Calculated properties

1. diffusion of the Ti self-interstitial along the coincidence interface of C54 TiSi2(001) with Ru(0001), matched at 1:3 surface cells, rotated by 29.9°, Ru strained by 2% and 1.4%, with a the shortest axis and c the longest: DFT-PBEsol (remark: the same calculation in r2SCAN missed its lab check; an idealized interface; metastable, as the host can rebuild around the defect; the defect's lowest form includes an antisite, and might come apart) segregation energy from the same defect in bulk TiSi2 (negative if bound) -0.49 eV
2. amorphous InGaZnO4 cooled from the melt at 3 K/ps, O atom (bonded to 2 In and 1 Zn; 2.93 Å from the defect) at an O vacancy (charge 0; the missing O was bonded to 1 In, 1 Ga and 2 Zn; nearest metals In at 1.5 Å, Ga at 1.8 Å, Zn at 2.2 Å, Zn at 2.7 Å and Ga at 3.5 Å): HSE06 on r2SCAN geometries (remark: such values missed their lab check; a learned potential made the glass; includes a lasting rearrangement of the glass) quadrupole coupling C_Q of ¹⁷O 5.60 MHz
3. 5-layer stack of WSe2 in AbA BcB CaC BcB CbC stacking, stacking sequence read from the bottom up, capital letters denote anions: optB86b-vdW (remark: not checked against measurements) mean electrostatic potential at layer 2's atoms minus layer 1's (from the bottom) -41.1 mV, mean electrostatic potential at layer 3's atoms minus layer 2's (from the bottom) -49.0 mV, mean electrostatic potential at layer 4's atoms minus layer 3's (from the bottom) 48.0 mV, mean electrostatic potential at layer 5's atoms minus layer 4's (from the bottom) -8.2 mV
4. amorphous Si3N4 with surface densities of 4.3 NH2 and 4.3 NH per nm², bis(ethylcyclopentadienyl)ruthenium adsorbed, lateral cell area: 1.16 nm²: r2SCAN+rVV10 (remark: crowded by its periodic images; one patch of a glass that a learned potential made; the slab has a lower form) shortest distance from the molecule's H to the surface's Si 2.65 Å, net Bader charge of the adsorbed molecule -0.01 e
5. reaction cyclo[CCCHCHCH]* → CHCHCCCH* on Co/Si-terminated CoSi(100) precovered with 16.2 Si per nm², simulation cell of 1.17 nm² in the surface plane: r2SCAN+rVV10//rev-vdW-DF2 (remark: the same calculation in rev-vdW-DF2 missed its lab check on clean surfaces' barriers; the surface itself rearranges; the layer rearranges into a lower form than its reference; an adsorbed state may be short-lived; the barrier may be far too high, as the path may not begin at the reactant's lowest pose; the layer is metastable; the slab's lower magnetic state isn't used) reverse activation barrier from the adsorbed product 1.66 eV
6. BH/Mo(110): RPBE//rev-vdW-DF2 (remark: the same calculation in rev-vdW-DF2 missed its lab check) formation energy (against BH3(g) and H2(g)) -1.36 eV
7. ionizing electron–YCl3(NH3) collision producing YCl3 + NH3⁺ + 2e in the gas phase: B2GP-PLYP-D3(BJ)//ωB97X-D3(BJ) (remark: not checked against measurements) thermochemical threshold energy at 0 K 11.57 eV
8. otherwise clean GaAs(001)-c(4×4)α, reaction H* + H* → H2(g) (recombinative desorption) at the two atoms of one dimer (Ga-H and As-H), central member of a block of dimers, supercell area 1.28 nm²: r2SCAN+rVV10 (remark: this method missed its lab check on barriers; the surface rearranged as it relaxed) activation barrier 1.30 eV, reverse barrier (from the adsorbed products) 1.30 eV
9. Cu [Fm-3m], Al_Cu–Ru_Cu defect pair, 108-site supercell, pair separation 3.55 Å, lattice-site separation 3.57 Å, 4 common host neighbors: PBEsol on rescaled r2SCAN geometries (remark: the same calculation in r2SCAN missed its lab check on indium's pairs in Cu and Ag) binding energy (positive if they attract) 0.026 eV
10. stack of bcc niobium (110) topped by hcp ruthenium (0001), bottom-to-top order, 9:11 surface-cell match, maximum strain 0.1%, 5° twist between close-packed rows of successive crystals: r2SCAN + Landauer transport (remark: this method missed its lab check; an idealized interface) specific resistance 0.714 fΩ m², mean electron reflection probability (incident from the lower Nb) 58.2 %, mean electron reflection probability (incident from the upper Ru) 53.7 %, Landauer conductance per area 0.7829 ×10¹⁵ S/m²
11. the gas-phase dissociative electron attachment e⁻ + NbBr5 → NbBr4⁻ + Br: B2GP-PLYP-D3(BJ)//ωB97X-D3(BJ) (remark: not checked against measurements) thermochemical threshold energy at 0 K -0.22 eV
12. diamond cubic Si [Fd-3m], Ni interstitial migration, path: the lowest for long-range travel, charge 0: DFT (r2SCAN) migration barrier 0.14 eV
13. bare tungsten(110), (cyclopentadienyl)tris(dimethylamido)hafnium adsorbed on a full inhibitor layer of pyrrole (bound by pyrrole → C4H4N* + ½ H2; 4.7 per nm²), at a gas pressure of 10 Pa, in a 1.48 nm² simulation cell: transition-state theory on rev-vdW-DF2//r2SCAN+rVV10 (remark: not checked against measurements; with estimated vibrations) log10 of the equilibrium fractional coverage by the intact molecule, ignoring reactions (250 °C) -7.2
14. gas-phase reaction PMe2(SiH3) → PMe2 + SiH3: a collision-limit estimate on CCSD(T)//PBE0-D3(BJ) (remark: not checked against measurements) log10 of an upper bound on the high-pressure rate constant in s⁻¹ (200 °C) -12.9, log10 of an upper bound on the high-pressure rate constant in s⁻¹ (300 °C) -7.5, log10 of an upper bound on the high-pressure rate constant in s⁻¹ (400 °C) -3.7
15. ZrO2(-111) (monoclinic, fluorinated surface, 18.0 F/nm²), reaction ZrCl2* + F* + HCl(g) → ZrCl3* + HF(g) at a top Zr atom (originally bonded to already come out onto the surface, 6.4 Å from its site, and has 6 F), with surface reconstruction, 1.33 nm² surface cell: r2SCAN+rVV10 (remark: not checked against measurements; the surface has many rebuilt forms, and lower ones may exist; the surface is metastable, as it has a lower form) reaction energy of the ligand's uptake 0.25 eV
16. hydrogenated amorphous silicon carbonitride (SiCN:H) with 39% H (modelled as Si36N22C28H54), one CH4 molecule, at one cell's lowest site, centred 2.33 Å from the nearest atom of the undisturbed glass, closest contact H to H 2.15 Å: r2SCAN on r2SCAN+rVV10 geometries (remark: not checked against measurements; the glass is a bond-switching model) solution energy (from the free gas, negative if bound) 0.06 eV